Compound	Space group	System	Theory	Remark	Result
4H-SiC(0001) with all other sites capped by H	-	reaction SiH2(g) + CH3* → CH2(SiH3)* (insertion in a surface bond) at a surface Si atom, H bonded to a neighbouring Si, A = 0.98 nm² per cell	RPBE//r2SCAN+rVV10	not checked against measurements; a structure isn't fully relaxed	relative energy of the transition state (zero = separated reactants) 0.81 eV
amorphous SiOCN with 11% H (modelled as Si40O40N18C10H14)	-	one N2 molecule, at one cell's bottleneck, in a ring of 7 Si, 2 N and 5 O atoms, centred 1.76 Å from the nearest atom of the undisturbed glass, closest contact N to O 2.38 Å	transition-state theory on r2SCAN+rVV10	not checked against measurements; the glass is a bond-switching model; for the intact gas, which may also react with the glass; uncertain by an order of magnitude or more; a real film may be far more permeable	log₁₀[P/(mol m⁻¹ s⁻¹ Pa⁻¹)] (that cell, dilute gas, 25 °C) -51.9; log₁₀[P/(mol m⁻¹ s⁻¹ Pa⁻¹)] (that cell, dilute gas, 200 °C) -38.4; log₁₀[P/(mol m⁻¹ s⁻¹ Pa⁻¹)] (that cell, dilute gas, 400 °C) -31.6
gas-phase reaction Ti(OMe)4 + H2O → Ti(OH)(OMe)3 + MeOH	-	-	r2SCAN-D4//PBE0-D3(BJ)	not checked against measurements; the saddle lies below the separated products; the barrier from the reactants' complex may be much higher	enthalpy of activation, ΔH‡, at T = 298 K for a single step, with separated reactants as the zero of enthalpy -3.5 kJ mol⁻¹
WBe12	I4/mmm, No. 139	after r2SCAN structural relaxation	HSE	-	ballistic-limit conductance per cross-sectional area, current crossing the (001) plane 0.370 ×10¹⁵ S/m²; ballistic-limit conductance per cross-sectional area, current crossing the (100) plane 0.262 ×10¹⁵ S/m²; ballistic-limit conductance per cross-sectional area, current crossing the (110) plane 0.276 ×10¹⁵ S/m²; ballistic-limit conductance per cross-sectional area, current crossing the (101) plane 0.347 ×10¹⁵ S/m²; ballistic-limit conductance per cross-sectional area, current crossing the (111) plane 0.333 ×10¹⁵ S/m²
gaseous In(OMe)2	-	name: dimethoxoindium	PBE0-D3(BJ)//ωB97X-D3(BJ)	not checked against measurements	vertical ionization potential 8.17 eV; adiabatic IP 7.45 eV; vertical electron affinity EA_v 1.88 eV; electron affinity (adiabatic) 2.45 eV; vertical detachment energy of the anion 2.78 eV
the gas-phase dissociative electron attachment e⁻ + W(CO)4(NCMe) → W(CO)4⁻ + MeCN	-	NCMe: acetonitrile	ωB97M-V//ωB97X-D3(BJ)	not checked against measurements	minimum energy thermochemically required for the reaction at 0 K -0.31 eV
CsCl-type RuAl(110) + 1 adsorbed Ru atom per cell	-	surface unit cell of area 101 Å²	LAK + Boltzmann transport	the same calculation in r2SCAN missed its lab check on pure metals	surface diffuseness 1 − p (0 = fully specular) 0.658; ⟨Δρ·d⟩ per surface, average over current directions, thick film 7.21 μΩ cm nm; resistivity increase due to surface scattering times film thickness, per surface, for thick films carrying current along [001] 3.61 μΩ cm nm; resistivity increase due to surface scattering times film thickness, per surface, for thick films carrying current along [1-10] 10.81 μΩ cm nm; diffuse electron scattering cross section per defect 25.2 Å²; ρt (defective) − ρt (clean), scaled to an areal defect density of 1 nm⁻² 2.76 μΩ cm nm
Mo3Al	Pm-3n, No. 223	bound H–vacancy pair, with the vacancy on the Al site,, Al vacancy creation plus H insertion beside 3 Mo, chemical potentials set by H2 gas and pure aluminum	PBEsol on rescaled r2SCAN geometries	not checked against measurements	solution energy E_sol excluding zero-point energy 3.10 eV; ΔE_sol (with r2SCAN ZPE correction) 3.14 eV
Mn_W-V_Se defect pair in a free-standing 2H-WSe2 monolayer	-	-	rev-vdW-DF2	its spin or shape changed in this method; not checked against measurements	formation energy when neutral (from α-Mn, bcc W and solid Se) 3.29 eV
Zn–Y pair (neutral atoms, isolated)	-	lowest unrestricted SCF solution located	scalar-relativistic r2SCAN	-	⟨S²⟩ at 0.25 Å 3.75; ⟨S²⟩ at 0.3 Å 0.75; ⟨S²⟩ at 0.35 Å 0.75; ⟨S²⟩ at 0.4 Å 0.75; ⟨S²⟩ at 0.45 Å 0.76; ⟨S²⟩ at 0.5 Å 0.76
bare Pd(111) slab	-	O atom (in ClMoO2; bonded to Mo, and to Pd of the surface) of the adsorbed product of the step MoO2Cl2 → MoO2Cl* + Cl*, coverage 0.95 × 10¹⁴ cm⁻²	r2SCAN ΔSCF on r2SCAN+rVV10 geometries	its lab check passed, but had no case like this; the product may have lower forms	O 1s XPS peak position on a Fermi-referenced binding-energy scale calibrated with one measured line 529.70 eV
amorphous In-Zn oxide (In:Zn = 1:1)	-	H atom (neighbours Zn at 1.75 Å (which has 3 O), Zn at 1.82 Å (4 O), Zn at 2.17 Å (4 O); nearest O at 2.74 and 2.79 Å) at an O vacancy holding one H (charge +1; as H on metal; the missing O was bonded to 1 In and 3 Zn; nearest metals Zn at 1.9 Å, Zn at 2.0 Å, Zn at 2.2 Å, In at 2.4 Å and Zn at 3.0 Å)	r²SCAN	such values missed their lab check, which had only other elements; a learned potential made the glass; the sign means little, as η is near 1	²H C_Q 0.025 MHz; EFG tensor asymmetry 0.87
the (-111) surface of monoclinic (P21/c) HfO2	-	with water at a chemical potential of -1.5 eV from a free molecule's energy at 0 K, lowest termination found	r2SCAN+rVV10	not checked against measurements	water coverage 2.3 H2O per nm²
gaseous SiH3CH2SiH2Me	-	name: 1,3-disilabutane	binary-encounter-Bethe (BEB) theory on Hartree-Fock orbitals with an ωB97M-V threshold	not checked against measurements	Maxwellian electron-impact ionization rate coefficient at Te = 2 eV 2.2e-16 m³/s; Maxwellian electron-impact ionization rate coefficient at Te = 3 eV 2.3e-15 m³/s; Maxwellian electron-impact ionization rate coefficient at Te = 5 eV 1.7e-14 m³/s; Maxwellian electron-impact ionization rate coefficient at Te = 10 eV 9.5e-14 m³/s
amorphous In-Ga-Zn oxide (In:Ga:Zn = 2:1:1)	-	O atom (bonded to 1 In, 1 Ga and 1 Zn; 2.89 Å from the defect) at an O vacancy (charge 0; the missing O was bonded to 1 In, 1 Ga and 1 Zn; nearest metals Ga at 1.4 Å, In at 1.8 Å, Zn at 2.0 Å, In at 3.6 Å and In at 3.8 Å)	HSE06 on r2SCAN geometries	such values missed their lab check; a learned potential made the glass	¹⁷O quadrupole coupling constant (C_Q) 5.96 MHz
Cs–La pair (neutral atoms, isolated)	-	lowest unrestricted SCF solution located	scalar-relativistic r2SCAN	-	⟨S²⟩ at 0.8 Å 6.04; ⟨S²⟩ at 0.9 Å 2.01; ⟨S²⟩ at 1 Å 2.01; ⟨S²⟩ at 1.1 Å 2.01; ⟨S²⟩ at 1.2 Å 2.00; ⟨S²⟩ at 1.3 Å 6.01